Calculated properties

DFT-LDA gives Ga2InAlP3As (space group Pm) (remark: doubtful: it includes the strain energy of another functional's geometry) a ΔH_mix relative to In2Ga2P3As (Amm2) and Al2Ga2P3As (Amm2) of 9.251 meV/atom.